First-principles data

r2SCAN run on Pt3Au (Pm-3m, No. 221) (remark: doubtful) finished: mixing energy relative to Pt and Au in the Fm-3m structure = 58.27 meV atom⁻¹
r2SCAN+SOC run on L12 PtAu3 (Pm-3m, No. 221) (remark: doubtful: it includes the strain energy of another functional's geometry) finished: mixing energy relative to Pt and Au in the Fm-3m structure = 28.71 meV atom⁻¹